Simulation summary

vdW-DF-cx run on TiHfCN (R3m), (11-20) surface, 7.8 Å film finished: mean density of states in a window of roughly ±0.2 eV centred on E_F = 0.285 states/eV per atom
r2SCAN run on (110) pyrite-type nickel disulphide surface, 3.9-Å-thick slab finished: theoretical VBM–CBM gap = 0.19 eV; vs experimental value: bulk NiS2 (vaesite, Pa-3): band gap 0.27 eV (300 K, approximate value)
r2SCAN run on Tl4In3GaSe8 (P-42m) finished: reciprocal of the direction-averaged inverse hole effective mass = 0.556 mₑ, enthalpy of mixing ΔH_mix from the I4/mcm end members TlInSe2 and TlGaSe2 = 3.635 meV/atom
PBEsol run on (11-20) TaNbP2 surface (P-6m2), 4.9-Å-thick slab finished: work function = 4.45 eV
RPBE run on WMo3N4 (P-6m2), point defect Vac_{N}× (next to 6 Mo), 32-atom simulation cell finished: mean density of states in a window of roughly ±0.4 eV centred on E_F = 0.428 states/eV per atom
HSE06@PBE run on (010) InGaN2 surface (Pmc21), 5.9-Å-thick slab finished: conduction band minimum below the vacuum level = 4.27 eV
LDA run on TiMoSi2 (P21/m) finished: mean density of states in a window of roughly ±0.2 eV centred on E_F = 0.564 states/eV per atom
WC run on Hf2SnSiO8 (Cmm2), point defect Vac_{O}× (site 2 of 4), 24-atom simulation cell finished: theoretical largest E_g near the Fermi energy = 2.499 eV, theoretical E_gap (HOMO-LUMO) = 2.499 eV
MACE-MPA-0 (machine-learned potential) run on TiNiSi4 (R-3m) finished: formation energy = -0.34 eV per atom
LDA run on ScCdInO4 (R3m) finished: elastic stiffness c13 = 106.8 GPa, elastic stiffness c33 = 253.8 GPa, elastic stiffness c44 = 26.70 GPa
LDA run on theta-TaN (P-6m2), (11-20) surface, 5.9 Å film finished: work function = 4.59 eV; vs experimental value: TaN (phase not stated): work function 4.3 eV (film, approximate, gate metal)
PBE run on WMoGe2Si2 (Cmmm), (100) surface, 9.3 Å film finished: average nearest-neighbor distance = 2.565 Å, film thickness t from the outermost nuclear positions = 7.378 Å, minimum nearest-neighbour distance = 2.488 Å
PET-OMat-S+D3(BJ) (machine-learned potential) run on SnSSe (P2/m), Te substituting for Se, 1 in 8 finished: substitution energy E_sub = 0.54 eV
r2SCAN+D3(BJ) run on zinc-blende BP (F-43m), (110) surface, 6.4 Å film finished: conduction band minimum below the vacuum level = 5.10 eV
PBE run on Mg2SiO4 (Fd-3m), neutral Mg vacancy, 56-atom cell, from the pure elements finished: defect formation enthalpy ΔH_f = 7.85 eV
PBE run on (001) rock-salt cadmium(II) selenide surface, 8.6-Å-thick slab finished: work function = 5.06 eV
HSE06@PBE run on SnSi3O8 (Pmmm) finished: theoretical VBM–CBM gap = 4.72 eV
PBEsol run on (111) L12 AuCu3 surface, 6.5-Å-thick slab finished: work function = 4.97 eV
PET-OMat-S (machine-learned potential) run on (110) FeCoNiAl surface (P4mm), 4.1-Å-thick slab finished: surface energy γ = 1.79 J/m2
PBEsol run on Ni2In3, film, in (0001) orientation,, approximately 10 Å thick, with Al on the outermost In sites finished: average nearest-neighbor distance = 2.512 Å, z_max − z_min of the atomic positions = 8.406 Å, nearest-neighbor distance between a substituted site and the rest of the film = 2.385 Å
PBE run on (010) Nb2AsP surface (Imm2), 6.9-Å-thick slab finished: mean density of states in a window of roughly ±0.2 eV centred on E_F = 0.653 states/eV per atom
LAK run on CoNiPd2Si8 (Pmmm) (remark: doubtful: it includes the strain energy of another functional's geometry) finished: enthalpy of mixing ΔH_mix from the Pmmm end members CoNi3Si8 and CoPd3Si8 = 10.05 meV/atom
PET-OMAD-S (machine-learned potential) run on GeSi3 (C2/m), point defect Ga_{Ge}, on 1 of 8 sublattice sites finished: substitution energy E_sub = 0.18 eV
MACE-MPA-0 (machine-learned potential) run on NbWTi2O8 (Pm) finished: V/N = 11.7 Å³/atom